DFT results

* α-cristobalite SiO2(101) with 4.9 single silanols per nm², band of the Si-O stretch of OH bonded to Si and Zr (one mode per cell) at the reacting site before the step Zr-O-H* + HfCl4 → Zr-O-HfCl3* + HCl (earlier: ZrCl4 binds at O-H and loses Cl as HCl, then H2O replaces the grafted group's Cl with OH, releasing HCl (three times)), 1.6 nm² cell: DFT-PBEsol mean length of the stretching bonds 1.675 Å